DFT results

Task: estimate the r2SCAN+rVV10 result for cubic BeTe(110) on top of cubic Si(100), fit 2.
Answer: shortest distance across 2.19 Å

Task: estimate the r2SCAN+rVV10 result for hexagonal V2AlC(0001) on top of cubic PbS(100).
Answer: shortest distance across 2.28 Å and interface dipole 0.594 eV

Task: estimate the r2SCAN+rVV10 result for tetragonal TaRu(111) on top of trigonal AgScSe2(10-10).
Answer: shortest distance across 2.45 Å

Task: estimate the r2SCAN+rVV10 result for cubic LaH2(110) on top of orthorhombic Sb2Se3(100).
Answer: shortest distance across 2.88 Å and interface dipole -3.32 eV

Q: What does r2SCAN+rVV10 give for cubic Ag(100) on top of hexagonal Ba4Ta2O9(0001)?
A: The shortest distance across is 3.23 Å and the interface dipole is 0.874 eV.

Q: What does r2SCAN+rVV10 give for P-3m1 PtSe2(0001) on Pnma LaBO3(100)?
A: The shortest distance across is 2.75 Å and the interface dipole is 0.113 eV.

Q: What does r2SCAN+rVV10 give for cubic Ag(100) on top of tetragonal YPO4(100), fit 2?
A: The shortest distance across is 2.31 Å and the interface dipole is 0.0816 eV.

Task: estimate the r2SCAN+rVV10 result for cubic V(110) on top of orthorhombic Cu2CdGeS4(010).
Answer: shortest distance across 2.27 Å and interface dipole 0.543 eV

Task: estimate the r2SCAN+rVV10 result for cubic Nb3Ge(110) on top of orthorhombic ZrO2(110), fit 2.
Answer: shortest distance across 2.11 Å and interface dipole 1.03 eV

Task: estimate the r2SCAN+rVV10 result for cubic MgPd(110) on top of cubic GaSb(110).
Answer: shortest distance across 2.66 Å and interface dipole -0.176 eV

Task: estimate the r2SCAN+rVV10 result for P63/mmc Ti2AlN(0001) on Fm-3m ZrO2(111).
Answer: shortest distance across 2.01 Å and interface dipole 1.34 eV

Task: estimate the r2SCAN+rVV10 result for Pbca HfO2(001) on P41212 SiO2(001).
Answer: shortest distance across 1.68 Å and interface dipole -2.55 eV

Task: estimate the r2SCAN+rVV10 result for Im-3m Ta(110) on P-4m2 Si3Ge(112) [diamond structure (110)].
Answer: shortest distance across 2.46 Å and interface dipole 0.123 eV

Q: What does r2SCAN+rVV10 give for Fm-3m Au(110) on I4122 CdAs2(110)?
A: The shortest distance across is 2.45 Å and the interface dipole is 1.15 eV.

Task: estimate the r2SCAN+rVV10 result for P213 RhSi(110) on R3m RbIO3(11-20).
Answer: shortest distance across 1.74 Å and interface dipole 1.60 eV

Q: What does r2SCAN+rVV10 give for orthorhombic PtGe(011) on top of orthorhombic GeSe(100)?
A: The shortest distance across is 2.53 Å and the interface dipole is 0.484 eV.

Task: estimate the r2SCAN+rVV10 result for trigonal Ti2O(10-10) on top of tetragonal PbBrF(001).
Answer: shortest distance across 2.56 Å and interface dipole -0.992 eV

Task: estimate the r2SCAN+rVV10 result for tetragonal NbGa3(101) on top of tetragonal AgGaTe2(110).
Answer: shortest distance across 2.50 Å and interface dipole 0.0117 eV

Q: What does r2SCAN+rVV10 give for rhombohedral PtCoO2(0001) on top of orthorhombic BaTiO3(100), fit 2?
A: The shortest distance across is 2.06 Å and the interface dipole is 1.22 eV.

Task: estimate the r2SCAN+rVV10 result for cubic Al(110) on top of orthorhombic Ca3Ti2O7(100), fit 3.
Answer: shortest distance across 1.80 Å and interface dipole 2.65 eV

Task: estimate the r2SCAN+rVV10 result for P63/mmc Ti2InN(0001) on P-62m SrP(10-10).
Answer: shortest distance across 2.54 Å and interface dipole 2.53 eV

Task: estimate the r2SCAN+rVV10 result for cubic Ti3AlN(110) on top of rhombohedral RbNdS2(10-14).
Answer: shortest distance across 2.41 Å and interface dipole 0.609 eV

Task: estimate the r2SCAN+rVV10 result for cubic ScNi2(111) on top of rhombohedral B6O(0001).
Answer: shortest distance across 2.02 Å and interface dipole -0.326 eV

Q: What does r2SCAN+rVV10 give for hexagonal Cr2AlC(0001) on top of tetragonal BaO2(001)?
A: The shortest distance across is 1.84 Å and the interface dipole is -0.316 eV.

Task: estimate the r2SCAN+rVV10 result for cubic NdSe(100) on top of monoclinic Pb2O3(10-1).
Answer: shortest distance across 2.13 Å and interface dipole -1.77 eV

Q: What does r2SCAN+rVV10 give for cubic Ti3AlC(100) on top of orthorhombic YF3(010)?
A: The shortest distance across is 2.11 Å and the interface dipole is 0.355 eV.

Q: What does r2SCAN+rVV10 give for Pm-3m NbRh3(100) on R-3m TlBiS2(10-14)?
A: The shortest distance across is 2.29 Å and the interface dipole is 1.03 eV.

Q: What does r2SCAN+rVV10 give for Pa-3 PdSb2(100) on P4/nmm LaOF(001)?
A: The shortest distance across is 2.46 Å and the interface dipole is -0.199 eV.

Task: estimate the r2SCAN+rVV10 result for rhombohedral Bi(01-12) on top of monoclinic TaON(11-1).
Answer: shortest distance across 2.64 Å and interface dipole -0.724 eV

Q: What does r2SCAN+rVV10 give for Cmcm ScGe(001) on F-43m AlSb(110), fit 2?
A: The shortest distance across is 2.47 Å and the interface dipole is -0.786 eV.

Task: estimate the r2SCAN+rVV10 result for orthorhombic BaAu2P4(001) on top of orthorhombic Ca3Ti2O7(100), fit 2.
Answer: shortest distance across 1.60 Å

Q: What does r2SCAN+rVV10 give for cubic Pd(100) on top of cubic La2Sn2O7(100)?
A: The shortest distance across is 2.00 Å.